When the reaction HF(g) → HF(surface, split or whole) on fluorinated anatase TiO2(101), with 5.2 terminal F and 5.2 bridging F per nm², after adsorbing 3.4 HF per nm² (in-plane supercell area: 1.16 nm2) is calculated with r2SCAN+rVV10 (remark: not checked against measurements; a rebuilt layer, which a real surface needn't reach), the mean reaction energy (from zero up to this coverage) is -0.81 eV and the mean reaction energy (from 1.7 per nm² up to this coverage) is -1.02 eV.
When V<sub>O</sub>-Al<sub>Si</sub> in zircon-type ZrSiO<sub>4</sub> (charge 0, spin 1/2, about Cs symmetry, nucleus: Zr with 7 O at 2.09 to 2.23 Å, 3.07 Å from the atom with the most spin) is calculated with DD-PBE0 on HSE06 geometries, the quadrupole coupling eQVzz/h of ⁹¹Zr is -37.3 MHz and the net spin on the atom (in its Voronoi cell) is 0.110 electrons.
When Co on Ga's site in zinc-blende GaAs [F-43m] (charge -1, spin 3/2, about Td symmetry, nucleus: Ga with 4 As at 2.45 to 2.46 Å, 6.92 Å from the atom with the most spin, mean of 12 alike) is calculated with DD-PBE0 on HSE06 geometries, the net spin on the atom (in its Voronoi cell) is 0.000 electrons.
When octafluorocyclobutane adsorbed on chlorinated monoclinic HfO2(-111), with 2.3 terminal Cl and 6.9 bridging Cl per nm² (not dissociated, surface concentration 0.76E14 cm-2) is calculated with r2SCAN+rVV10 (remark: not checked against measurements), the adsorption energy (negative if bound) is -0.36 eV.
We ran PBEsol ΔSCF on r2SCAN+rVV10 geometries on a Sb atom (in C10H28GeO2SbSi2; bonded to 2 Si and Ge) of the adsorbed product of the step O-Ge(OEt)3* + Sb(SiMe3)3 → O-Ge(OEt)2(Sb(SiMe3)2)* + SiMe3(OEt) (earlier: Ge(OEt)4 binds at O-H and loses OEt as EtOH) on α-cristobalite SiO<sub>2</sub>(101) with 4.9 Q³ silanols/nm² (areal coverage of 0.61 per square nanometer) (remark: not checked against measurements; the product may have lower forms; less sure, as electrons probably drifted into a level that the hole pulls down) and found that its core-level Sb 3d5/2 binding-energy shift (relative to Sb bonded to 3 Si in gaseous Sb(SiMe3)3) is 1.01 eV.
When the point defect As<sub>O</sub> in monoclinic ZrO<sub>2</sub> (oxygen site having 4 zirconium neighbours, mean distance 2.21 Å, excess of spin-up over spin-down worth 1 μB at charge +4 and 0 μB at charge +3) is calculated with HISS (remark: it has rearranged away from the named sites; one charge is never the lowest (negative U); the host also self-traps holes; such values missed their lab check), the vertical emission energy if radiative (hole capture at charge +3) is 1.21 eV and the vertical photoionization energy (hole release from charge +4) is 3.10 eV.
We ran HSE06 ΔSCF on r2SCAN geometries on a Zn atom (neighbours O at 1.93, 1.96, 1.99 and 2.04 Å; nearest metal Ga at 2.97 Å; 2.04 Å from the defect) at an O vacancy (charge +2; the missing O was bonded to 1 In and 2 Zn; nearest metals Zn at 2.0 Å, In at 2.2 Å, Zn at 2.4 Å, Ga at 2.7 Å and Ga at 2.7 Å) in amorphous InGaZnO<sub>4</sub> (a-InGaZnO<sub>4</sub>) (remark: not checked against measurements; a learned potential made the glass; without the cell's charged background, about 0.2 eV higher per unit of positive charge) and found that its core-level Zn 2p binding-energy shift (relative to its element's mean in the defect-free film) is 0.00 eV.
We ran DD-r2SCAN on Ga<sub>Si</sub>-Ga<sub>Si</sub> in Si (μ<sub>tot</sub>(q = -1) = 1 μB, μ<sub>tot</sub>(q = -2) = 0 μB) (remark: the pair isn't bound at some charges; such values missed their lab check) and found that its emission width at 0 K (hole capture at charge -2) is 0.15 eV.